KGdMo2O8 in P-1 by r²SCAN and HSE06 => electronic part of the relative permittivity (εel) 3.43, vibrational part of the static dielectric constant 6.57, refractive index (RI) 1.85, optical birefringence 0.089, sub-bandgap reflectance 0.089, electronic polarizability 18.5 Å³ per formula unit
Mn2 O9 Sr3 V1 in P2/c, #13 by r²SCAN+U and HSE06 (remark: has imaginary modes) => electronic part of the relative permittivity (εel) 8.16, refractive index (RI) 2.86, optical birefringence 0.585, sub-bandgap reflectance 0.232, electronic polarizability 28.8 Å³ per formula unit, highest LO frequency of the IR-active modes 793 cm-1